O interstitial near the interfaces of Hf₀.₅Zr₀.₅O₂ on SiO₂ on Si(001), depth 0.9 Å in a-SiO₂ from interface 1, top Si(001) face/SiO₂, binds to 2 Si in charge state +1 and to 2 Si in charge state -2 by DFT-HSE06 (remark: one site in one model; its rebonding leaves an atom further out short of a bond; the defect moves or rebonds away from this site) => net spin moment, q = 0 0.00 μB, shortest bond length of the O atom, to Si, charge state 0 1.626 Å, IAO partial charge on O (charge state 0) -0.92 e, Hirshfeld spin moment of the Si atom carrying the most spin, charge state 0 -0.17 μB
La diffusion along the Σ11 (113)[1-10] symmetric tilt grain boundary in fcc Rh by DFT-r2SCAN (remark: this method missed its lab check) => ΔE for moving the solute from its most stable bulk Rh site to the segregation site (negative = downhill) -1.76 eV
polar orthorhombic (Pca21) ZrO₂ with Ga on 6.25% of the cation sites and compensating vacancies on 1.56% of the O sites, (001) film, -1% biaxial strain, Zr₃₀Ga₂O₆₃ SQS cell, homogeneous polarization switching via Pbcm with O crossing the cation planes by r2SCAN+rVV10 (remark: this method missed its lab check; real films switch at far lower fields) => forward-switching intrinsic E_c, from the steepest gradient of the energy–polarization path 14.3 MV/cm, intrinsic switching field from the maximum slope of the energy path, backward 11.6 MV/cm
N₂H₄ on clean Ni(111), adsorbed as the whole molecule, 1.20 per square nanometre by r2SCAN+rVV10 (remark: this method missed its lab check) => energy of adsorption, negative when adsorption is favorable -1.46 eV